When the reaction Si-CH3 + HBr → Si-Br + CH4 of one molecule with one Si-CH3 bond in organosilicate glass (SiCOH) with CH3/Si = 1/3 (Si30C10O55H30 model) (one site picked for a low-lying TS, d(Si–C) = 1.84 Å, attacked Si bound to 3 O + 1 C, leaving C to 3 H + 1 Si, ∠Si–C–X = 111°, 111°, 111°) is calculated with r2SCAN+rVV10 (remark: this method missed its lab check on reaction energies; the glass is a bond-switching model), the energy of reaction (referenced to the free gas and pristine glass, with the byproduct desorbed to the gas phase, negative when favorable) is -0.98 eV.
We ran RPBE//rev-vdW-DF2 on the CH2–O bond-breaking step HCHO* → CH2* + O* on Al-terminated D023-ZrAl3(110) (remark: not checked against measurements) and found that its reaction energy E_rxn, non-interacting separate adsorbates is -1.77 eV.